We ran r2SCAN+U on Fe₂VO₅ (C2/c, monoclinic) and found that its frequency of the softest optical mode at the Brillouin-zone center is 152 cm-1.